[r2SCAN] Y6C2Se2S (space group C2/m): bulk modulus = 87 GPa